amorphous In-Ga oxide (In:Ga = 1:2), O atom (bonded to 2 In and 2 Ga; 2.80 Å from the defect) at an O vacancy holding two H (charge +2; as one H on metal and a hydroxyl; the missing O was bonded to 2 Ga; nearest metals Ga at 1.8 Å, Ga at 2.0 Å, Ga at 2.7 Å, In at 3.3 Å and In at 3.5 Å); r²SCAN (remark: such values missed their lab check; a learned potential made the glass); ¹⁷O quadrupole coupling C_Q (eQV_zz/h) -3.21 MHz; asymmetry η_Q of the quadrupole coupling tensor 0.70
a-In–Ga–Zn–O with cation ratio In:Ga:Zn = 1:4:1, O atom (bonded to 2 Ga and 1 Zn; 3.21 Å from the defect) at interstitial H (charge -1; as a hydroxyl; nearest metals Ga at 2.4 Å, Ga at 2.5 Å, In at 2.5 Å, Ga at 3.3 Å and Ga at 3.5 Å); LAK on r²SCAN geometries (remark: such values missed their lab check; a learned potential made the glass; the structure isn't a minimum in HSE06; metals trap two of the electrons, and in HSE06 such forms are almost never as stable as charge +1; includes a lasting rearrangement of the glass); ¹⁷O quadrupole coupling C_Q (eQV_zz/h) 2.75 MHz